DFT results

Within r2SCAN, AgF4In (space group P2_1/c) is found to have a Froehlich coupling parameter of the electron polaron of 5.11, an electron-polaron binding energy Eb of 144 meV, an electron-polaron mass m_pol of 1.9 mₑ, a Fröhlich α (holes) of 16.6 and a mean LO phonon frequency ωLO of 26 meV.